r2SCAN predicts that an In atom (bonded to 5 O; 2.75 Å from the defect) at an O vacancy holding one H (charge +1; as H on metal; the missing O was bonded to 2 In and 2 Ga; nearest metals Ga at 1.9 Å, In at 2.2 Å, Ga at 2.6 Å, In at 2.8 Å and In at 3.5 Å) in amorphous InGaZnO4 (cooled at 270 K/ps) (remark: not checked against measurements; a learned potential made the glass; without the cell's charged background, about 0.2 eV higher per unit of positive charge; with the core hole its sign may differ) has an initial-state In 1s core-level binding energy shift relative to the In average in the defect-free film of 0.37 eV and an initial-state contribution to the In 1s binding energy shift, referenced to the same atom with no defect present of 0.19 eV.